Formula & Space group & Case & Theory & Remark & ΔH$_{f}$ [eV per atom] \\
\hline
MnFe$_{3}$ intermetallic & Cmmm & - & DFT-PBE & - & 0.0 \\
In4Sb3P & P-43m & - & DFT (LDA) & - & -0.1 \\
La$_{3}$Pt$_{3}$InGa$_{2}$ intermetallic & Amm2 & - & DFT-PBEsol & - & -1.0 \\
magnesium zinc aluminum oxide MgZnAl$_{4}$O$_{8}$ & F$\bar{4}$3m & - & DFT-PBEsol & - & -2.9 \\
GaB$_{3}$As$_{4}$ & P$\bar{4}$3m & - & DFT-PBE & - & 0.1 \\
Hf$_{2}$ZrSTe$_{4}$Se & Cm & - & r²SCAN+D3(BJ) & - & -1.2 \\
niobium sulfide NbS$_{2}$ & P6$_{3}$/mmc & two-dimensional (2D) nanosheet, thickness 1 layer & PET-OMat-S (machine-learned potential) & doubtful: it includes the strain energy of another functional's geometry & -1.0 \\
ZrSnSe$_{2}$Te$_{2}$ & Pm & two-dimensional (2D) nanosheet, thickness 1 layer & DFT (r2SCAN) & doubtful: it includes the strain energy of another functional's geometry & -0.7 \\
SnPb2Si3Ge6 & P31m & - & DFT-PBEsol & - & 0.2 \\
SrPbHfTiO$_{6}$ & I$\bar{4}$ & - & DFT-PBE & - & -2.9 \\
BiSbTe$_{3}$ & R3m & - & r²SCAN+rVV10 & doubtful: it includes the strain energy of another functional's geometry & -0.2 \\
TaNbAs2P2 & Cm & - & DFT-PBEsol & - & -0.7 \\